DFT results

With HSE06 hybrid DFT, we obtain for tetragonal BeHgPb2S4 (space group P-42m, no. 111) a median optical transition energy of 4.861 eV.

With ωB97X, we obtain for trigonal LaAgS2O8 (space group P-3m1, no. 164) (remark: doubtful: the result may have an error that comes from the set-up or the analysis) a median optical transition energy of 20.37 eV.

With TM, we obtain for CaH2 (space group Fm-3m) a median optical transition energy of 6.235 eV.

With GW (G0W0 from HSE06), we obtain for monoclinic CuGaBr4 (space group C2, no. 5) a median optical transition energy of 9.810 eV.

With DFT (PBEsol), we obtain for tetragonal ZrTiSi2O8 (space group I-4m2, no. 119) a median optical transition energy of 7.346 eV.

Calculations on tetragonal Sr2BaBN3 (space group P4/mmm, no. 123) with MN15 yield a median optical transition energy of 8.276 eV.

With r2SCAN meta-GGA, we obtain for monoclinic Ag3ScAl2O6 (space group C2/m, no. 12) a median optical transition energy of 5.507 eV and a mixing enthalpy with respect to R-3m AgAlO2 and R-3m AgScO2 of 29.25 meV/atom.

Calculations on orthorhombic ordered In0.2Al0.8Sb (space group Imm2, no. 44) with evGW0@r2SCAN yield a median optical transition energy of 4.075 eV.